DFT results

1. short-circuited Ta(110)/Hf0.5Zr0.5O2(001)/Ta(110) capacitor with a polar Pca2_1 film, 8 cation planes thick, ordered alloy, bcc Ta strained to fit the film, abrupt single-domain model, polarization counted from cubic fluorite, polarized from bottom to top, with one O moved from the film's outermost layer into the electrode at the bottom interface, one per 79 Å², neutral cell: r2SCAN+rVV10 (remark: this method missed its lab check) E(O moved into electrode) − E(O on its original site) 0.88 eV
2. short-circuited V(110)/Hf0.5Zr0.5O2(001)/V(110) capacitor with a polar Pca2_1 film, 8 cation planes thick, ordered alloy, bcc V strained to fit the film, abrupt single-domain model, polarization counted from cubic fluorite, polarized from bottom to top, with one O moved from the film's outermost layer into the electrode at the top interface, one per 79 Å², neutral cell: PBEsol with a finer k-mesh on r2SCAN+rVV10 geometries (remark: the same calculation in r2SCAN+rVV10 missed its lab check) E(O moved into electrode) − E(O on its original site) 0.26 eV
3. short-circuited Ru(0001)/Hf0.5Zr0.5O2(001)/Ru(0001) capacitor with a polar Pca2_1 film, 8 cation planes thick, ordered alloy, hcp Ru strained to fit the film, abrupt single-domain model, polarization counted from cubic fluorite, polarized from bottom to top, with one O moved from the film's outermost layer into the electrode at the top interface, one per 79 Å², neutral cell: PBEsol with a finer k-mesh on r2SCAN+rVV10 geometries (remark: the same calculation in r2SCAN+rVV10 missed its lab check; the electrode is strained by up to 5.9%) E(O moved into electrode) − E(O on its original site) 3.37 eV
4. short-circuited Hf(0001)/Hf0.5Zr0.5O2(001)/Hf(0001) capacitor with a polar Pca2_1 film, 8 cation planes thick, ordered alloy, hcp Hf strained to fit the film, abrupt single-domain model, polarization counted from cubic fluorite, polarized from bottom to top, with one O moved from the film's outermost layer into the electrode at the top interface, one per 79 Å², neutral cell: PBEsol on r2SCAN+rVV10 geometries (remark: the same calculation in r2SCAN+rVV10 missed its lab check; the electrode is strained by up to 5.1%) E(O moved into electrode) − E(O on its original site) -0.55 eV